Within r²SCAN+rVV10, bromine replacing chlorine (BrCl) (site 2 of 2) in Na$_{2}$CaPbCl$_{6}$ (R3, rhombohedral) (1 out of 18) is found to have a substitutional energy of 0.38 eV.
Within rVV10, a two-dimensional structure of SnFBr (P2$_{1}$/m, monoclinic) (2-layer) is found to have a CBM depth below vacuum of 2.43 eV.
Within HSE06, a film with its surfaces parallel to the (001) planes of Au$_{4}$Ag$_{3}$In$_{2}$ (thickness ≈ 8 Å, indices referred to the ordered cell) is found to have a calculated band gap of 0.00 eV.
Within vdW-DF, neutral hydrogen at an interstitial site (H$_\text{i}$) in TaPtTe$_{5}$ (Cmcm, orthorhombic) (relative to the pure elements, supercell of 42 atoms) (remark: doubtful: it includes the strain energy of another functional's geometry) is found to have a formation energy E$_{f}$ of 1.05 eV.
Within LDA, VNICl$_{3}$ (P-1, triclinic) is found to have a calculated band gap of 1.00 eV.
Within PET-MAD-S 1.6 (machine-learned potential), Cs2KIrF6 (Fm-3m) is found to have a heat of formation of -2.58 eV per atom.
Within r2SCAN, the (10-11) surface of Zr5C4 (R-3m) (5.7 Å film) is found to have a work function Φ of 3.37 eV.
Within PBEsol, a neutral copper-site vacancy (VCu) in SrCuF$_{4}$ (I4/mcm, tetragonal) (relative to the pure elements, supercell of 24 atoms) is found to have a formation energy E$_{f}$ of 4.04 eV.
Within HSE06, Mg9In2Al (P4/mmm) is found to have an electronic density of states near the Fermi level (within about 0.4 eV) of 0.351 states/eV per atom.
A neutral chromium interstitial (Cr$_\text{i}$) in Ta$_{4}$Cr$_{2}$C$_{3}$ (P3m1, trigonal) (relative to the pure elements, supercell of 36 atoms) was studied in HSE06 (remark: doubtful: it includes the strain energy of another functional's geometry), where its formation energy E$_{f}$ equals 4.68 eV.
Within PBEsol, Ti substituting for Sc (4-fold site) in Sc2ZnO4 (R3m) (1 in 8) is found to have a net spin magnetization integrated over the cell of 1 μ_B and a max. atomic spin moment m$_{s}$ of 0.592 μ_B.
Within WC, a neutral fluorine-site vacancy (VF) in Li$_{2}$CrO$_{2}$F (P-3m1, trigonal) (relative to the pure elements, supercell of 24 atoms) (remark: not the ground state; doubtful: it includes the strain energy of another functional's geometry) is found to have a formation energy E$_{f}$ of 6.74 eV.
Within HSE06, InAl$_{3}$P$_{4}$ (P-4m2, tetragonal) is found to have a calculated maximum bandgap in the neighbourhood of the Fermi energy of 2.228 eV and a calculated ε(lowest unoccupied) − ε(highest occupied) of 2.228 eV.
Within HSE06, neutral indium on the iridium site (InIr) (14-fold site) in Ir$_{3}$RhIn$_{4}$ (I4/mmm, tetragonal) (simulation box of 32 atoms) is found to have an electronic density of states near the Fermi level (within about 0.4 eV) of 0.403 states/eV per atom.
Within GAM, a neutral iridium-site vacancy (VIr) in SrIr$_{2}$B$_{2}$ (Fddd, orthorhombic) (simulation box of 30 atoms) is found to have an electronic density of states near the Fermi level (within about 0.4 eV) of 0.248 states/eV per atom.
AgCuF$_{3}$ (Pnma, orthorhombic) was studied in PBEsol (remark: doubtful), where its max. atomic spin moment m$_{s}$ equals 0.734 μ_B.